Task: estimate the r2SCAN+U+rVV10 result for monoclinic C6H12N2NiO6(101) surface [P2_1] (terminated by H (out of CH) over OH3 (out of CONH3), H, a half layer of H, H, CN (out of CONH3), CN, CH, 2 H, C (out of CH) and Ni).
Answer: empty surface states below conduction bottom 0.40 eV and tensile surface stress averaged over directions 0.0 N/m

Task: estimate the r2SCAN+U result for the (001) surface of NaMn2H2Si3BO11 [P-1] (ending in H (out of NaH) over O, B, O, HO, O, O, Na (out of NaH), Si, Si and O).
Answer: empty surface states below conduction bottom 0.14 eV and tensile surface stress averaged over directions 0.7 N/m